[rVV10] tetragonal V5MnFe4 (P4/mmm, tetragonal): second-order elastic constant C13 = 172.3 GPa, second-order elastic constant C33 = 294.7 GPa, second-order elastic constant C44 = 81.89 GPa, highest spin moment of any atom = 1.083 Bohr magnetons, magnetocrystalline anisotropy per atom (positive favours an easy axis over an easy plane) = 0.001 meV/atom, magnetocrystalline anisotropy energy density (positive for an easy axis) = 0.015 MJ/m³
[HSE06] orthorhombic KTlCdZrS4 (I222, orthorhombic): ΔE_f = -1.1 eV per atom
[r²SCAN] Ba2HgAs2 (Cmc21), -0.8% biaxial strain in the (001) plane: volume per atom = 33 Å³ per atom
[r²SCAN] monoclinic Ga4In4As6BiSb (Pm, monoclinic): ΔE_f = -0.3 eV per atom
[r2SCAN+rVV10] Hf4TiSe5Te5 (P3m1), +0.75% uniaxial strain along [1-100]: volume per atom = 28 Å³ per atom
[HSE06+BSE] monoclinic Cd2ZnO2Cl2 (C2/m, monoclinic): refractive index at λ = 589 nm from the Bethe–Salpeter equation = 2.194
[PET-OMat-S (machine-learned potential)] rhombohedral NaRhS2 (R-3m, rhombohedral): ΔE_f = -0.8 eV per atom
[TASK] LuInO3 (R3c), on the lattice of LuBiO3: m_h* (harmonic average over directions) = 0.887 m₀
[rev-vdW-DF2] Ge3SiC4 (P-6m2), +1% uniaxial strain along [11-20]: volume per atom = 15 Å³ per atom
[r²SCAN] Hg3SSe2 (P3m1), -1% uniaxial strain along [0001]: strain averaged over the two transverse directions = 0.320 %
[HSEsol] triclinic Fe3Co6Ni2Pd4 (P1, triclinic): magnetization M = 1.6 μB per atom
[r²SCAN] LuScCu2O2Se2 (P4mm): median energy of optical transitions = 5.532 eV
[rVV10] tetragonal Co4Zn (I4/m, tetragonal), 120° spiral magnetic order: density of states within about 0.4 eV of the Fermi energy = 2.051 states/eV per atom, highest spin moment of any atom = 0.785 Bohr magnetons, energy referenced to the solution from a parallel initial spin alignment = 155.5 meV per Co atom
[PBEsol] orthorhombic Ti3HfMn4 (Fmmm, orthorhombic) (remark: doubtful: the average over energy may be far from the value at the Fermi level itself, and can even change the other way): density of states within about 0.4 eV of the Fermi energy = 1.187 states/eV per atom
[HISS] tetragonal HfPd9Si2 (P4/mmm, tetragonal): volume per atom = 15 Å³ per atom
[r²SCAN] Ag3Cu2NiSn2 (R3m): unit-cell parameter a = 4.485 angstrom, c lattice constant = 22.43 angstrom, calculated density = 9.522 g/cc, average distance from each atom to its closest neighbor = 2.655 angstrom